Simulation summary

Task: estimate the HSE06 result for Li₈(O₂)(PO₄)₂ (No. 12).
Answer: theoretical band gap E_g 5.89 eV

Task: estimate the r²SCAN+rVV10 result for LiHg2InTe4 (I-42m).
Answer: magnetic moment per atom 0.00 μ_B/atom

Task: estimate the DFT code (r²SCAN) result for GaAs doped to 10^15.5 atoms/cm³ with beryllium and to 10^18.2 atoms/cm³ with nitrogen (grown at 600 °C, anion share 0.5) (remark: an upper limit).
Answer: log10 of the compensating charge density in cm⁻³ 12

Q: What does our DFT code (PBEsol) give for AlN: AlN with 1 C, 1 Si and 2 H added, and 1 Al and 1 N removed, structure 3f6ef3?
A: The E_rel (start = 0) is -0.81 eV.

Task: estimate the HSE06+D3 result for TlCuS (thallium copper sulfide) (No. 129).
Answer: volume per atom 19.7 A^3/atom

Q: What does our DFT code (PBEsol) give for HfO2: polar orthorhombic HfO2 with 1 Al and 3 H added, and 1 Hf removed, structure 379fcd?
A: The E_rel (start = 0) is -0.29 eV.

Q: What does r²SCAN give for a (110) slab of AcRhSi₃ (actinium rhodium silicide) (No. 107)?
A: The work function Φ is 3.75 eV.

Q: What does r²SCAN give for La₂Be₂SiO₇ (No. 113)?
A: The enthalpy of formation is -3.40 eV atom⁻¹.

Task: estimate the r²SCAN+rVV10 result for Be₂C (beryllium carbide) (No. 225).
Answer: magnetic moment per atom 0.00 μ_B/atom

Q: What does r²SCAN give for BaSr(CO3)2 (P21/m)?
A: The enthalpy of formation is -2.45 eV atom⁻¹.

Q: What does HSE06 give for CdI (cadmium iodide) (No. 164)?
A: The theoretical direct band gap is 2.55 eV.

Q: What does r²SCAN give for BiCuMnO6 (P312)?
A: The magnetic moment per atom is 0.11 μ_B/atom.

Q: What does r²SCAN give for the (102) orthorhombic MoGe₂ surface?
A: The work function Φ is 4.47 eV.

Task: estimate the r²SCAN+rVV10 result for LuZrSb (lutetium zirconium antimonide) (No. 139).
Answer: volume per atom 24.1 A^3/atom

Q: What does the study of a defect (r²SCAN, against HSE06's band edges) give for a B-for-Si substitution in PbSiO₃ (No. 62)?
A: The mid-gap defect formation energy in the most favourable chemical-potential limit is 0.64 eV.

Q: What does r²SCAN give for TiV₂Ru₅Ge₂ (titanium vanadium ruthenium germanide) (No. 166)?
A: The enthalpy of formation is -0.53 eV atom⁻¹.

Task: estimate the r²SCAN result for Mn₃Fe₆Ga₃Ge₂ (manganese iron gallium germanide) (No. 187).
Answer: highest magnetic moment on any atom 3.39 μB, volume magnetization μ_0M 1.45 T, abs(P(E_F)) 10 % and energy gain of the FM state over the most stable alternative spin configuration 8 meV per magnetic atom

Q: What does r²SCAN give for CaYPd₆ intermetallic (No. 194)?
A: The ρ is 9.24 g cm⁻³, the energy above the lowest-energy combination of other phases is 54 meV per atom, the E_coh is 4.52 eV atom⁻¹ and the electronic density of states at the Fermi level N(E_F) is 0.66 per eV per atom.

Q: What does r²SCAN give for the (10-10) surface of Pd2ZrAl (P63/mmc)?
A: The surface energy γ is 1.83 J m-2.

Task: estimate the r²SCAN result for a (101) slab of Pr₂FeCoSi₆ (praseodymium iron cobalt silicide) (No. 99) (spin polarisation off).
Answer: surface energy γ 1.55 J m-2

Task: estimate the PET-MAD, by classical dynamics result for SrHgCdF₆ (strontium mercury cadmium fluoride) (No. 156) (element: F, temperature: 800, vacancies: 0) (remark: the mean slope of a curved Arrhenius plot).
Answer: activation energy for F diffusion in the perfect crystal from MD with a universal potential 0.48 eV

Q: What does r²SCAN give for CaRhGe (P4/nmm)?
A: The theoretical band gap E_g is 0.00 eV.

Q: What does r²SCAN+rVV10 give for AcTe (actinium telluride) (No. 225)?
A: The ρ is 7.94 g cm⁻³, the energy above the lowest-energy combination of other phases is -109 meV per atom, the E_coh is 4.94 eV atom⁻¹ and the electronic density of states at the Fermi level N(E_F) is 0.62 per eV per atom.

Task: estimate the r²SCAN result for NaMgVO₄ (sodium magnesium vanadium oxide) (No. 62).
Answer: volume per atom 12.1 A^3/atom

Task: estimate the r²SCAN+rVV10 result for the (10-11) surface of TaN (P-62m).
Answer: work function Φ 4.10 eV
Measurements on TaN (phase not stated) find a work function of 4.3 eV (film, approximate, gate metal).

Task: estimate the r²SCAN+rVV10 result for NbOBrF2 (P21).
Answer: magnetic moment per atom 0.00 μ_B/atom

Task: estimate the GGA-PBE result for CsPtPb₄ intermetallic (No. 125).
Answer: magnetic moment per atom 0.00 μ_B/atom

Q: What does VASP (PBEsol with hybrid band edges) give for CdTe, doped with 10^16.5 cm⁻³ Ag, grown at 900 °C with anion share 1 (remark: in holes, at the solubility limit)?
A: The common logarithm of the doping limit per cubic centimetre is 18.67.

Q: What does r²SCAN give for Al₂B₃ (aluminum boride) (No. 166)?
A: The volume per atom is 9.3 A^3/atom.

Task: estimate the LDA against the same mixture result for Ba₂ThC₆ (barium thorium carbide) (No. 15) (compare: mixture).
Answer: LDA energy relative to the mixture of competing phases 215 meV per atom

Q: What does HSE06 give for BaBe2O3 (R3)?
A: The theoretical direct band gap is 5.15 eV.

Q: What does r²SCAN give for CdZnTe₂ (cadmium zinc telluride) (No. 122)?
A: The enthalpy of formation is -0.56 eV atom⁻¹.